DFT results

Mn1 Ni1 Rh1 Ta1 (I-4m2) (-0.75% [001] uniaxial strain) was studied in HSE06 (remark: doubtful: it relaxed to a cell whose proportions differ from the given one's by over 8%), where its volume per atom equals 14 Å^3/atom.
Within HSE06, B6 Hf2 Nb1 (P6/mmm) is found to have a volume per atom of 10 Å^3/atom.